Simulation summary

CH2OH/Co(0001) / rev-vdW-DF2 / shortest bond from adsorbate C to surface Co 2.05 Å / shortest bond from adsorbate O to surface Co 2.12 Å / longest C-H bond length within the adsorbate 1.13 Å / C-O bond length within the adsorbate 1.47 Å / O-H bond length within the adsorbate 0.98 Å
adsorbed CH3C(CH3)NCCHN on Co/Si-terminated CoSi(100) / rev-vdW-DF2 / shortest bond from adsorbate C to surface Co 1.99 Å / shortest bond from adsorbate N to surface Si 1.78 Å / shortest bond from adsorbate N to surface Co 2.03 Å / shortest bond from adsorbate C to surface Si 2.30 Å / longest C-C bond length within the adsorbate 1.51 Å / longest C-N bond length within the adsorbate 1.47 Å
cyclo-CH2CH2CH2CH2CH adsorbed on the Al/Co-terminated CoAl(110) surface / rev-vdW-DF2 / shortest bond from adsorbate C to surface Co 2.14 Å / shortest bond from adsorbate C to surface Al 2.36 Å / shortest bond from adsorbate H to surface Co 1.64 Å / longest C-H bond length within the adsorbate 1.23 Å / longest C-C bond length within the adsorbate 1.56 Å
Hacac adsorbed on Si-terminated CoSi2(111), Hacac: acetylacetone (enol) / rev-vdW-DF2 / shortest bond from adsorbate C to surface Co 2.10 Å / shortest bond from adsorbate C to surface Si 2.16 Å / shortest bond from adsorbate O to surface Si 1.72 Å / longest C-C bond length within the adsorbate 1.52 Å / longest C-O bond length within the adsorbate 1.48 Å